DFT results

[HSE06 on r2SCAN geometries] amorphous InGaZnO4 (cooled at 3 K/ps), Zn atom (neighbours O at 1.92, 1.97, 1.97 and 2.12 Å; nearest metal Ga at 2.84 Å; 5.42 Å from the defect) at an O vacancy holding two H (charge +1; as H2; the missing O was bonded to 1 In, 1 Ga and 1 Zn; nearest metals In at 2.1 Å, Zn at 2.4 Å, Zn at 2.9 Å, Ga at 3.0 Å and Ga at 3.2 Å) (remark: a learned potential made the glass; it may ionize in a larger cell; this form is never the stable one in HSE06): s-like net spin within the atom's PAW radius = 0.002 electrons, p-orbital spin population in the atom's PAW sphere = 0.001 electrons, local d spin magnetization in the PAW sphere = 0.001 electrons
[r²SCAN] gallium zinc oxide (amorphous, 1 Ga per 5 Zn), Ga atom (neighbours O at 1.82, 1.84 and 1.84 Å; nearest metal Zn at 2.88 Å; 1.71 Å from the defect) with the most spin in its sphere at an O vacancy (charge +1; the missing O was bonded to 1 Ga and 3 Zn; nearest metals Ga at 1.7 Å, Zn at 1.9 Å, Zn at 2.2 Å, Zn at 2.7 Å and Zn at 3.3 Å) (remark: a learned potential made the glass; the structure isn't a minimum in HSE06; this form is never the stable one in HSE06): s-like net spin within the atom's PAW radius = 0.025 electrons, p-orbital spin population in the atom's PAW sphere = 0.056 electrons, local d spin magnetization in the PAW sphere = 0.017 electrons
[HSE06 on r2SCAN geometries] indium gallium oxide (amorphous, 1 In per 5 Ga), O atom (neighbours Ga at 1.85 Å (which has 4 O), Ga at 1.92 Å (4 O), Ga at 1.95 Å (4 O); 3.16 Å from the defect) at an O vacancy (charge +1; the missing O was bonded to 1 In and 2 Ga; nearest metals Ga at 1.9 Å, In at 2.2 Å, Ga at 2.4 Å, Ga at 3.4 Å and Ga at 3.7 Å) (remark: a learned potential made the glass; this form is never the stable one in HSE06): s-like net spin within the atom's PAW radius = 0.005 electrons, p-orbital spin population in the atom's PAW sphere = 0.029 electrons